Computed values

When K2SnTe2 in Cmc21 is calculated with an optimally tuned hybrid (PBE-based, with a spin-orbit correction), the calculated difference between the minimum direct gap and the fundamental gap with the optimally tuned hybrid functional is 0.04 eV. We ran an optimally tuned hybrid (PBE-based, with a spin-orbit correction) on RbMgSbO4·6H2O in Pmn21, orthorhombic and found that its calculated difference between the minimum direct gap and the fundamental gap with the optimally tuned hybrid functional is 0.03 eV. We ran an optimally tuned hybrid (PBE-based, with a spin-orbit correction) on BaAl(BO3)F2 in P-62c, hexagonal and found that its calculated difference between the minimum direct gap and the fundamental gap with the optimally tuned hybrid functional is 0.08 eV. We ran an optimally tuned hybrid (PBE-based, with a spin-orbit correction) on TiSn2O6 in P42/mnm, tetragonal and found that its calculated difference between the minimum direct gap and the fundamental gap with the optimally tuned hybrid functional is 0.00 eV. When Cu2GaBS4 in I-4, tetragonal is calculated with an optimally tuned hybrid (PBE-based, with a spin-orbit correction), the calculated difference between the minimum direct gap and the fundamental gap with the optimally tuned hybrid functional is 0.00 eV. We ran an optimally tuned hybrid (PBE-based, with a spin-orbit correction) on AlSe in R3m and found that its calculated difference between the minimum direct gap and the fundamental gap with the optimally tuned hybrid functional is 1.07 eV. When BaLa2PdO5 in P4/mbm, tetragonal is calculated with an optimally tuned hybrid (PBE-based, with a spin-orbit correction), the calculated difference between the minimum direct gap and the fundamental gap with the optimally tuned hybrid functional is 0.02 eV. When Zn2TeSe in P-4m2 is calculated with an optimally tuned hybrid (PBE-based, with a spin-orbit correction), the calculated difference between the minimum direct gap and the fundamental gap with the optimally tuned hybrid functional is 0.00 eV. We ran an optimally tuned hybrid (PBE-based, with a spin-orbit correction) on BeSiAsP in Cc, monoclinic and found that its calculated difference between the minimum direct gap and the fundamental gap with the optimally tuned hybrid functional is 0.00 eV. When GaTaO4 in Pnc2 is calculated with an optimally tuned hybrid (PBE-based, with a spin-orbit correction), the calculated difference between the minimum direct gap and the fundamental gap with the optimally tuned hybrid functional is 0.17 eV. We ran an optimally tuned hybrid (PBE-based, with a spin-orbit correction) on Mg5Te4S in I-4m2, tetragonal and found that its calculated difference between the minimum direct gap and the fundamental gap with the optimally tuned hybrid functional is 0.00 eV. We ran an optimally tuned hybrid (PBE-based, with a spin-orbit correction) on Ti3GeO8 in Cmmm, orthorhombic and found that its calculated difference between the minimum direct gap and the fundamental gap with the optimally tuned hybrid functional is 0.00 eV. We ran an optimally tuned hybrid (PBE-based) on N3H in Cc, monoclinic and found that its calculated difference between the minimum direct gap and the fundamental gap with the optimally tuned hybrid functional is 0.03 eV, its tuned short-range exact-exchange mixing parameter is 42.9 % and its spread of the Wannier function used for tuning is 2.18 Å². When wolframite-type MgWO4 in P2/c is calculated with an optimally tuned hybrid (PBE-based, with a spin-orbit correction), the calculated difference between the minimum direct gap and the fundamental gap with the optimally tuned hybrid functional is 0.06 eV.